## Al3Zr (zirconium trialuminide) (I4/mmm), Zr randomly substituted for Al, Strukturbericht D023, 5.8 defects/100 lattice sites = 8% of Al sites
PBEsol results
shortest distance from Zr to the nearest Zr: 2.77 Å
shortest distance from Zr to the nearest Al: 2.76 Å
shortest distance from Al to the nearest Al: 2.67 Å